aqueous oxidation of the Si-Si bond of SiH3-SiH3 (a cluster model of silicon) by H2O2, 3 additional explicit water molecules, 1 M etchant, stepwise oxidation, alternative to the lowest pathway found
functional: ωB97M-V/SMD//B3LYP-D4
remark: this method missed its lab check
Gibbs energy barrier at 25 °C (largest rise from the reactants or any minimum reached first): 139.5 kJ/mol

wet-etch step in which H₃PO₄ and H₃O⁺ in water jointly break the Si-O bond of the SiO₂ cluster model Si(OSiH₃)(OH)₂-OSiH₃, 3 more waters included explicitly, 1 mol dm⁻³ etchant with its components already associated, proceeds associatively, not by the lowest path found
functional: ωB97M-V/SMD//B3LYP-D4
remark: this method missed its lab check
Gibbs energy barrier at 25 °C (largest rise from the reactants or any minimum reached first): 69.5 kJ/mol

reaction of aqueous HF with SiH(GeH₃)F-H (a cluster model of SiGe) that breaks the Si-H bond, 3 additional explicit H₂O, etchant at 1 mol L⁻¹, associative reaction path
functional: r2SCAN-D4/SMD//B3LYP-D4
remark: this method missed its lab check
Gibbs energy barrier at 25 °C (largest rise from the reactants or any minimum reached first): 45.0 kJ/mol
log10 of the Eyring rate per bond in s⁻¹ (25 °C, 1 mol/L of etchant): 4.9

the aqueous oxidation of the Si-Ge bond of SiH2F-GeH3 (a cluster model of SiGe) by HO2⁻, 3 further explicit waters, etchant at 1 mol/L, multistep oxidation
functional: ωB97M-V/C-PCM//B3LYP-D4
remark: this method missed its lab check; another path, with a much lower barrier, may be taken instead; ωB97M-V's barriers for Ge and SiGe are far above those from measured etch rates
Gibbs energy barrier at 25 °C (largest rise from the reactants or any minimum reached first): 37.3 kJ/mol
log10 of the Eyring rate per bond in s⁻¹ (25 °C, 1 mol/L of etchant): 6.3

aqueous cleavage of the B-O bond of B(OH)2-OSi(OH)3 (a cluster model of borosilicate glass) by two HF, 3 additional explicit water molecules, 1 M preassociated etchant, associative pathway
functional: PBE0-D3(BJ)/SMD//B3LYP-D4
remark: this method missed its lab check
Gibbs energy barrier at 25 °C (largest rise from the reactants or any minimum reached first): 47.3 kJ/mol
log10 of the Eyring rate per bond in s⁻¹ (25 °C, 1 mol/L of preassociated etchant): 4.5

OH⁻ attack on SiH₃-Cl in water leading to Si–Cl cleavage, reactants plus 3 explicit H2O, etchant conc. 1 M, direct non-adduct route
functional: PBE0-D3(BJ)/SMD//B3LYP-D4
remark: this method missed its lab check; rough, as its top isn't a saddle
Gibbs energy barrier at 25 °C (largest rise from the reactants or any minimum reached first): 32.6 kJ/mol
log10 of the Eyring rate per bond in s⁻¹ (25 °C, 1 mol/L of etchant): 7.1

Si-C cleavage by HF₂⁻(aq) in Si(OH)₂F-CH₂SiH₃ (cluster model for SiC or SiCO), 3 additional explicit H₂O, etchant at 1 mol L⁻¹, associative reaction path
functional: ωB97M-V/SMD//B3LYP-D4
remark: this method missed its lab check
Gibbs energy barrier at 25 °C (largest rise from the reactants or any minimum reached first): 135.0 kJ/mol
log10 of the Eyring rate per bond in s⁻¹ (25 °C, 1 mol/L of etchant): -10.9
log10 of the second-order Eyring rate constant per bond in L mol⁻¹ s⁻¹ (25 °C, dilute limit): -10.9

attack of F⁻(aq) that cleaves the In–O linkage in In(OH)₂(H₂O)–OSi(OH)₃ (a molecular model of indium silicate), extra explicit waters: 3, etchant: 1 M, path: new group binds to the metal first
functional: r2SCAN-D4/SMD//B3LYP-D4
remark: this method missed its lab check; the metal has fewer neighbors than in many solids, so may react far more easily than its film; the metal may hold too few waters; ωB97M-V's barriers on metals are below measured ones; forms with a further bridge, which can be much lower, were left out
Gibbs energy barrier at 25 °C (largest rise from the reactants or any minimum reached first): 34.8 kJ/mol
log10 of the Eyring rate per bond in s⁻¹ (25 °C, 1 mol/L of etchant): 6.7

aqueous cleavage of the Si-O bond of Si(OH)3-OH by two HF, 3 more waters included explicitly, 1 mol dm⁻³ etchant with its components already associated, proceeds associatively, not by the lowest path found
functional: r2SCAN-D4/SMD//B3LYP-D4
remark: this method missed its lab check
Gibbs energy barrier at 25 °C (largest rise from the reactants or any minimum reached first): 53.9 kJ/mol

the aqueous cleavage of the Si-Si bond of Si(SiH3)F2-SiH3 (a cluster model of silicon) by two HF, 3 further explicit waters, etchant at 1 mol/L, its parts already together, an alternative to the lowest path found, associative path
functional: LC-ωPBE-D3(BJ)/SMD//B3LYP-D4
remark: this method missed its lab check; the vibrations don't confirm a saddle
Gibbs energy barrier at 25 °C (largest rise from the reactants or any minimum reached first): 108.2 kJ/mol

aqueous reaction of water with the GaP model cluster Ga(OH)₂(H₂O)-PH₂ that breaks the Ga–P bond, hydrolytic cleavage in neat water with 2 additional explicit waters
functional: PBE0-D3(BJ)/SMD//B3LYP-D4
remark: this method missed its lab check; the metal has fewer neighbors than in many solids, so may react far more easily than its film; the metal may hold too few waters; ωB97M-V's barriers on metals are below measured ones
Gibbs energy barrier at 25 °C (largest rise from the reactants or any minimum reached first): 57.8 kJ/mol
log10 of the Eyring rate per bond in s⁻¹ (25 °C, in pure water): 2.7

aqueous reaction of water with the SiO₂ model cluster SiF₃-OSi(OH)F₂ that breaks the Si–O bond, neat H₂O, 3 added explicit H₂O, associative route other than the lowest-lying one located
functional: ωB97M-V/C-PCM//B3LYP-D4
remark: this method missed its lab check; rough, as a constrained structure stands in for a saddle
Gibbs energy barrier at 25 °C (largest rise from the reactants or any minimum reached first): 31.6 kJ/mol

the aqueous cleavage of the Si-Si bond of Si(OH)3-SiH2BH3⁻ (a cluster model of boron-doped silicon) by F⁻, 3 further explicit waters, etchant at 1 mol/L, associative path
functional: PBE0-D3(BJ)/SMD//B3LYP-D4
remark: this method missed its lab check; continuum solvation is poor at so high a charge
Gibbs energy barrier at 25 °C (largest rise from the reactants or any minimum reached first): 112.9 kJ/mol
log10 of the Eyring rate per bond in s⁻¹ (25 °C, 1 mol/L of etchant): -7.0

the aqueous cleavage of the Si-N bond of Si(OH)3-NH2 (a cluster model of silicon nitride) by water, no further explicit waters, etchant at 1 mol/L, associative path
functional: ωB97M-V/C-PCM//B3LYP-D4
remark: this method missed its lab check; ωB97M-V's Si-N barriers are far below those from measured etch rates
Gibbs energy barrier at 25 °C (largest rise from the reactants or any minimum reached first): 97.6 kJ/mol
log10 of the Eyring rate per bond in s⁻¹ (25 °C, in pure water): -4.3

aqueous oxidation of the Si-H bond of Si(OSiH3)3-H (a cluster model of silicon's native oxide) by HO2⁻, 3 additional explicit water molecules, 1 M etchant, stepwise oxidation
functional: DLPNO-CCSD(T)/CBS//B3LYP-D4 plus ωB97M-V/SMD solvation
remark: this method missed its lab check
Gibbs energy barrier at 25 °C (largest rise from the reactants or any minimum reached first): 53.5 kJ/mol
log10 of the Eyring rate per bond in s⁻¹ (25 °C, 1 mol/L of etchant): 3.4

the aqueous cleavage of the Si-O bond of SiF3-OSiF3 (a cluster model of SiO2) by acid hydrolysis with H3O⁺, 3 further explicit waters, etchant at 1 mol/L, associative path
functional: ωB97M-V/SMD//B3LYP-D4
remark: this method missed its lab check; probably too high, as the hydronium must stay beside the bond
Gibbs energy barrier at 25 °C (largest rise from the reactants or any minimum reached first): 66.4 kJ/mol
log10 of the Eyring rate per bond in s⁻¹ (25 °C, 1 mol/L of etchant): 1.2
log10 of the second-order Eyring rate constant per bond in L mol⁻¹ s⁻¹ (25 °C, dilute limit): 1.2

reaction in which HF cleaves the Si–O bond of the borosilicate glass model fragment Si(OH)₃-OB(OH)₂ in an aqueous medium, 3 additional explicit H₂O, etchant at 1 mol L⁻¹, associative reaction path
functional: DLPNO-CCSD(T)/CBS//B3LYP-D4 plus ωB97M-V/SMD solvation
remark: this method missed its lab check
Gibbs energy barrier at 25 °C (largest rise from the reactants or any minimum reached first): 74.4 kJ/mol
log10 of the Eyring rate per bond in s⁻¹ (25 °C, 1 mol/L of etchant): -0.2

splitting of the Si–Br bond in Si(SiH₃)₃–Br (a cluster mimicking Si after halogen-based etching) on reaction with HF under aqueous conditions, 1 further explicit water, etchant at 1 mol/L, associative path
functional: ωB97M-V/C-PCM//B3LYP-D4
remark: this method missed its lab check; rough, as its top isn't a saddle
Gibbs energy barrier at 25 °C (largest rise from the reactants or any minimum reached first): 88.8 kJ/mol
log10 of the Eyring rate per bond in s⁻¹ (25 °C, 1 mol/L of etchant): -2.8

aqueous cleavage of the Si-Si bond of Si(SiH3)(PH2)(OH)-SiH3 (a cluster model of silicon with phosphorus) by HF, associative alternative to the lowest reaction path identified, at 1 M etchant with 3 more explicit waters
functional: r2SCAN-D4/SMD//B3LYP-D4
remark: this method missed its lab check
Gibbs energy barrier at 25 °C (largest rise from the reactants or any minimum reached first): 94.9 kJ/mol

aqueous cleavage of the Si-O bond of SiF3-OSO2OH (a cluster model of SiO2 in sulfuric acid) by water (helped by H3PO4), 3 additional explicit H₂O, etchant at 1 mol L⁻¹, associative reaction path
functional: PBE0-D3(BJ)/SMD//B3LYP-D4
remark: this method missed its lab check; a lower path may exist
Gibbs energy barrier at 25 °C (largest rise from the reactants or any minimum reached first, even off the path): 35.9 kJ/mol
log10 of the Eyring rate per bond in s⁻¹ (25 °C, 1 mol/L of etchant): 6.5

aqueous reaction Si(CH₃)₃-OSi(CH₃)₃ + OH⁻ (Si–O bond scission), 3 additional explicit H₂O, etchant at 1 mol L⁻¹, associative reaction path
functional: PBE0-D3(BJ)/SMD//B3LYP-D4
remark: this method missed its lab check
Gibbs energy barrier at 25 °C (largest rise from the reactants or any minimum reached first): 95.9 kJ/mol
log10 of the Eyring rate per bond in s⁻¹ (25 °C, 1 mol/L of etchant): -4.0

aqueous cleavage of the Sn-O bond of Sn(CH3)(OH)2-OSn(OH)2CH3 (a cluster model of a tin-oxo resist) by HF with H3O⁺, pathway via initial coordination of the entering group to the metal, an alternative to the lowest one located, 3 additional explicit waters, preassembled etchant at 1 mol/L
functional: LC-ωPBE-D3(BJ)/SMD//B3LYP-D4
remark: this method missed its lab check; the metal has fewer neighbors than in many solids, so may react far more easily than its film; the metal may hold too few waters; ωB97M-V's barriers on metals are below measured ones; forms with a further bridge, which can be much lower, were left out
Gibbs energy barrier at 25 °C (largest rise from the reactants or any minimum reached first): 53.7 kJ/mol

aqueous reaction in which the HO₂⁻ anion oxidizes the germanium–tin bond of the GeSn model cluster GeH₃-SnH₃, 3 additional explicit water molecules, 1 M etchant, stepwise oxidation, alternative to the lowest pathway found
functional: ωB97M-V/C-PCM//B3LYP-D4
remark: this method missed its lab check
Gibbs energy barrier at 25 °C (largest rise from the reactants or any minimum reached first): 96.7 kJ/mol

aqueous cleavage of the Si-N bond of SiF3-NHSiH3 (a cluster model of silicon nitride) by water (helped by acetic acid), 3 additional explicit H₂O, etchant at 1 mol L⁻¹, associative reaction path
functional: ωB97M-V/C-PCM//B3LYP-D4
remark: this method missed its lab check; ωB97M-V's Si-N barriers are far below those from measured etch rates
Gibbs energy barrier at 25 °C (largest rise from the reactants or any minimum reached first): 39.5 kJ/mol
log10 of the Eyring rate per bond in s⁻¹ (25 °C, 1 mol/L of etchant): 5.9

aqueous-phase hydrolysis by H2O of the Si–O bond of the SiO_xN_y model cluster Si(NH₂)(OH)₂-OSiH₃, associative pathway in pure water, 3 extra explicit H2O
functional: PBE0-D3(BJ)/SMD//B3LYP-D4
remark: this method missed its lab check; probably overstates the barrier, as another protonated group would leave first
Gibbs energy barrier at 25 °C (largest rise from the reactants or any minimum reached first): 65.5 kJ/mol
log10 of the Eyring rate per bond in s⁻¹ (25 °C, in pure water): 1.3

the aqueous cleavage of the Si-C bond of SiF3-CH3 (a cluster model of a low-k organosilicate) by water (helped by NH3), 3 further explicit waters, etchant at 1 mol/L, associative path
functional: ωB97M-V/C-PCM//B3LYP-D4
remark: this method missed its lab check
Gibbs energy barrier at 25 °C (largest rise from the reactants or any minimum reached first): 139.5 kJ/mol
log10 of the Eyring rate per bond in s⁻¹ (25 °C, 1 mol/L of etchant): -11.7

Si-Si scission by F⁻(aq) (Si model cluster: SiH₂(SiH₃)-SiH₃), 1 further explicit water, etchant at 1 mol/L, associative path
functional: LC-ωPBE-D3(BJ)/SMD//B3LYP-D4
remark: this method missed its lab check; rough, as its top isn't a saddle; with so few waters the separated reactants lie too high, so the etchant seems too reactive
Gibbs energy barrier at 25 °C (largest rise from the reactants or any minimum reached first): 83.5 kJ/mol
log10 of the Eyring rate per bond in s⁻¹ (25 °C, 1 mol/L of etchant): -1.8

Si–O bond cleavage by aqueous NH₂O⁻ in the low-k organosilicate cluster model Si(OSiH₃)₂(CH₃)-OSiH₃, 3 additional explicit H₂O, etchant at 1 mol L⁻¹, associative reaction path
functional: LC-ωPBE-D3(BJ)/SMD//B3LYP-D4
remark: this method missed its lab check
Gibbs energy barrier at 25 °C (largest rise from the reactants or any minimum reached first): 51.8 kJ/mol
log10 of the Eyring rate per bond in s⁻¹ (25 °C, 1 mol/L of etchant): 3.7

SiON wet-etch step in which HF and H₃O⁺ jointly cleave the Si-N bond of the model cluster Si(OSiH₃)₃-NHSiH₃ in water, 3 additional explicit water molecules, 1 M preassociated etchant, associative pathway
functional: ωB97M-V/C-PCM//B3LYP-D4
remark: this method missed its lab check; ωB97M-V's Si-N barriers are far below those from measured etch rates
Gibbs energy barrier at 25 °C (largest rise from the reactants or any minimum reached first): 32.3 kJ/mol
log10 of the Eyring rate per bond in s⁻¹ (25 °C, 1 mol/L of preassociated etchant): 7.1

aqueous reaction of HCl with SiF₃–NHSiH₃ (a molecular model of silicon nitride) to cleave the Si–N linkage, 3 more waters included explicitly, 1 mol dm⁻³ etchant with its components already associated, proceeds associatively, not by the lowest path found
functional: ωB97M-V/SMD//B3LYP-D4
remark: this method missed its lab check; ωB97M-V's Si-N barriers are far below those from measured etch rates
Gibbs energy barrier at 25 °C (largest rise from the reactants or any minimum reached first): 63.8 kJ/mol

Si–H hydrolysis step for SiH(SiH₃)₂-H in water, facilitated by NH₃ (silicon cluster model), 3 additional explicit H₂O, etchant at 1 mol L⁻¹, associative reaction path
functional: LC-ωPBE-D3(BJ)/SMD//B3LYP-D4
remark: this method missed its lab check
Gibbs energy barrier at 25 °C (largest rise from the reactants or any minimum reached first): 91.5 kJ/mol
log10 of the Eyring rate per bond in s⁻¹ (25 °C, 1 mol/L of etchant): -3.2

cleavage of the Si–C bond in Si(OH)₃-CH₂CH₂SiH₃ (model cluster for SiC or SiCO) by aqueous F⁻, 3 additional explicit H₂O, etchant at 1 mol L⁻¹, associative reaction path
functional: ωB97M-V/C-PCM//B3LYP-D4
remark: this method missed its lab check
Gibbs energy barrier at 25 °C (largest rise from the reactants or any minimum reached first): 161.9 kJ/mol
log10 of the Eyring rate per bond in s⁻¹ (25 °C, 1 mol/L of etchant): -15.6